Calculated properties

Formula  Space group  Case  Theory  Partial atomic volume of a single added Ag atom [Å3]  Difference in total cell magnetic moment (with minus without one interstitial Ag atom) [μB]
Hg$_{2}$In$_{8}$SnSe$_{3}$S$_{13}$  R3m, rhombohedral  Ag$_{\mathrm{i}}$  r²SCAN  21.3  0.00
MgCd$_{2}$Te$_{3}$  Cc, monoclinic  Ag$_{\mathrm{i}}$  r2SCAN+rVV10  19.7  0.00